protonation of adsorbed acac by CH$_{3}$CH$_{2}$OH* to form Hacac* and CH$_{3}$CH$_{2}$O* on Mo(110), Hacac: acetylacetone (enol), acac: acetylacetonate by harmonic transition-state theory on optB88-vdW//rev-vdW-DF2 (remark: the same calculation in rev-vdW-DF2 missed its lab check on barriers) -> lg(k$_{rev}$/s⁻¹) at 300 °C, site-normalised, unit coverages 10.0
reaction iPr-amd* → CH3CH(CH3)NC(CH3)NC(CH3)CH3* + H* on Ni-terminated δ-Ni2Si(100) (axes b < a < c), iPr-amd: N,N'-diisopropylacetamidinate by optB88-vdW//rev-vdW-DF2 (remark: the same calculation in rev-vdW-DF2 missed its lab check) -> energy barrier for the surface reaction from the adsorbed initial state 1.12 eV
overlayer of CH$_{3}$O species on the NiSi(010) slab terminated by both Ni and Si atoms (bulk axes b < a < c), slab cell with a surface area of 1.16 nm² by r2SCAN+rVV10//rev-vdW-DF2 (remark: not checked against measurements; the surface itself rearranges; at best metastable in rev-vdW-DF2; may be far too high, as forms that rebuild the surface were set aside) -> integral formation energy per adsorbate at 11.3 nm⁻² coverage, vs. CH$_{4}$(g), H$_{2}$O(g) and H$_{2}$(g) 0.53 eV, integral formation energy per adsorbate at 12.1 nm⁻² coverage, vs. CH$_{4}$(g), H$_{2}$O(g) and H$_{2}$(g) 0.83 eV
SrO/BaO superlattice (rock salt, (110) orientation), 2/2 cation-layer stacking, stress-free by GGA-PBEsol (remark: not checked against measurements) -> energy relative to 0.5 rock-salt SrO + 0.5 rock-salt BaO 39.0 meV per formula unit
amorphous Al2O3 with 7.2 OH per nm², reaction Mo(CO)6 → Mo(CO)5* + CO at a full inhibitor layer of benzenethiol (bound by PhSH + OH* → C6H5S* + H2O; 2.7 per nm²), 1.11 nm² cell, gas at 10 Pa by transition-state theory on rev-vdW-DF2//r2SCAN+rVV10 (remark: not checked against measurements; an unconfirmed saddle; one patch of a glass that a learned potential made; the slab has a lower form; with estimated vibrations) -> log10 of the first-order rate constant for reaction of the adsorbed species, in s⁻¹, at 250 °C -14.1
glassy InGaZnO$_{4}$, Zn atom (bonded to 3 O; 3.51 Å from the defect) at an O vacancy (charge 0; the missing O was bonded to 2 In and 1 Zn; nearest metals Zn at 1.7 Å, In at 1.8 Å, In at 2.2 Å, Zn at 2.7 Å and Zn at 3.1 Å) by r²SCAN (remark: not checked against measurements; a learned potential made the glass; with the core hole its sign may differ) -> initial-state Zn 1s core-level binding energy shift relative to the Zn average in the defect-free film 0.83 eV, change in the atom's initial-state Zn 1s binding energy on introducing the defect 0.03 eV
a shorted capacitor of tetragonal (P4mm) PbTiO3 (001) between RuO2-ended SrRuO3(001) electrodes, 13 cation planes thick, ending in PbO, cubic perovskite SrRuO3 strained to fit the film, abrupt single-domain model, at the interface that the polarization points away from by r2SCAN+rVV10 (remark: not checked against measurements) -> vertical distance between the outermost film cations and the electrode's surface plane 2.28 Å, buckling of the first electrode layer 0.11 Å, Bader charge per unit area of the electrode half nearer the interface -0.04 e/nm², mean Bader charge q$_{Bader}$ of the film's outermost O -1.11 e, maximum height of the film's O atoms above its outermost cation plane 0.26 Å
monolayer H-MoTe2 on a polar monolayer of CuInP2S6, √3×√3 on 1×1 cells, rotated by 30°, the polar layer strained to fit, the polar layer's dipole towards H-MoTe2, which lies on its side with the Cu by HSE06-D3(BJ) on r2SCAN+rVV10 geometries (remark: not checked against measurements) -> electrostatic potential jump across the slab, top minus bottom vacuum 0.615 V
OH on Se's site in free-standing monolayer 2H-WSe2 by HSE (remark: a lower bound, as the guest's own compounds aren't counted; not checked against measurements) -> E$_{f}$ (q = 0), W-rich, μ_O from O$_{2}$ gas and μ_H from H$_{2}$ gas -0.84 eV, E$_{f}$ (q = 0), Se-rich, μ_O from O$_{2}$ gas and μ_H from H$_{2}$ gas 0.13 eV
amorphous In-Zn mixed oxide with a molar In-to-Zn ratio of 1:1, O atom (neighbours In at 2.02 Å (which has 4 O), In at 2.04 Å (5 O), In at 2.27 Å (6 O)), quenched sample no. 2, free of defects by r2SCAN ΔSCF (remark: not checked against measurements; a learned potential made the glass) -> oxygen 1s core-level binding energy minus its mean value in the film without defects 0.14 eV
InAs (F-43m) with S on 3.7% of the As sites (6.6×10²⁰ cm⁻³), periodic array of neutral dopants, at the undoped r2SCAN+rVV10 lattice, no spin-orbit coupling by HSE06 on r2SCAN geometries (remark: not checked against measurements) -> free-electron count per dopant 1, calculated band gap of the pristine host 0.394 eV
Si(110), with one H on each top Si atom, band of the Si-H stretch of SiH bonded to three Si (one mode per cell) at the reacting site before the step Si-H* + HfCl4 → Si-HfCl3* + HCl, 1.3 nm² cell by rev-vdW-DF2 (remark: not checked against measurements) -> integrated IR absorption intensity per cell, polarised along the surface normal 9.6 km/mol